Computed values

- SbPTe$_3$ [C2/m]: MS0 density of states within about 0.2 eV of the Fermi level 0.055 states/eV per atom